DFT results

| Crystal | Symmetry | System | Theory | Remark | Result |
|---|---|---|---|---|---|
| PbB2Se3S | C2 | - | r²SCAN | doubtful | electron effective mass 0.82 electron masses |
| Mn2CuGe | P4/mmm | - | HSE | doubtful: it relaxed to a cell whose proportions differ from the given one's by over 8% | magnetic moment 2.1 μB per atom |
| Ta2W2Mo | I4mm | +3% axial strain in the [100] direction | SevenNet-l3i5 (machine-learned potential) | without LO-TO splitting | highest zone-center phonon 200 cm⁻¹ |
| IrPtSi2 | Pmn2_1 | - | GGA-PBEsol | - | formation energy -0.8 eV per atom |